Simulation summary

Compound, Space group, Case, Functional, Remark, Result
wurtzite AlN, P63mc, "Hf on Al's site next to a vacancy of N, net spin 0 μB at charge +2 and 1 μB at charge +1", r2SCAN meta-GGA, the pair isn't bound at some charges; such values missed their lab check, photoluminescence linewidth at 0 K for recombination of a conduction-band electron with the defect in charge state +2 0.50 eV; 0 K emission peak width (FWHM) for capture of a VBM hole by the +1 charge state 0.49 eV
cubic diamond (C), -, "point defect Co(C), N↑ − N↓ equivalent to 1 μB at q = 0 and 2 μB at q = -1", DD-r2SCAN, such values missed their lab check, photoluminescence linewidth at 0 K for recombination of a conduction-band electron with the defect in charge state 0 0.24 eV; 0 K emission peak width (FWHM) for capture of a VBM hole by the -1 charge state 0.25 eV
monoclinic HfO2, -, "V(O)-N(O), 4-fold Hf-coordinated O site (mean distance 2.20 Å) and 3-fold Hf-coordinated O site (mean distance 2.08 Å), total magnetic moment 1 μB for q = 0 and 0 μB for q = -1, metastable configuration for q = -1", DD-r2SCAN, the host also self-traps holes; such values missed their lab check, 0 K emission peak width (FWHM) for capture of a VBM hole by the -1 charge state 0.49 eV
HfZrO4, Pc, "point defect C(O), 2Hf+2Zr-coordinated O site (mean 2.19 Å), net spin polarization 1 μB in the -1 charge state and 0 μB in the -2 charge state", r2SCAN meta-GGA, one charge is never the lowest (negative U); such values missed their lab check, photoluminescence linewidth at 0 K for recombination of a conduction-band electron with the defect in charge state -1 0.49 eV
quartz (SiO2), P3_221, "Sn(Si)-S(O), N↑ − N↓ equivalent to 1 μB at q = +1 and 0 μB at q = 0", DD-r2SCAN, such values missed their lab check, photoluminescence linewidth at 0 K for recombination of a conduction-band electron with the defect in charge state +1 0.57 eV; 0 K emission peak width (FWHM) for capture of a VBM hole by the 0 charge state 0.55 eV
rutile TiO2, -, "point defect Hg(Ti), N↑ − N↓ equivalent to 1 μB at q = +1 and 0 μB at q = 0", HSE06 hybrid DFT, one charge is never the lowest (negative U); depends on the cell's size; such values missed their lab check, photoluminescence linewidth at 0 K for recombination of a conduction-band electron with the defect in charge state +1 0.51 eV
4H-SiC, -, "V(Si)-B(C), Si at the h site, C at the k site, total moment 1 μB for q = 0 and 2 μB for q = -1, metastable geometry for q = 0", r2SCAN meta-GGA, the same atoms are lower as another defect; may be a broken-symmetry spin state; such values missed their lab check, photoluminescence linewidth at 0 K for recombination of a conduction-band electron with the defect in charge state 0 0.31 eV; 0 K emission peak width (FWHM) for capture of a VBM hole by the -1 charge state 0.30 eV
bixbyite Y2O3, -, "point defect Ni(Y), at the Y site with 6 O neighbors (average distance 2.28 Å), spin moment 2 μB in the -1 charge state and 1 μB in the -2 charge state, with the -1 charge state in a metastable structure", HISS, one vibration describes it poorly; the host also self-traps holes; such values missed their lab check, 0 K emission peak width (FWHM) for capture of a VBM hole by the -2 charge state 0.49 eV